DFT results

ZrIrP [F-43m] was studied in RPA@r2SCAN, where its formation enthalpy equals -0.94 eV/atom.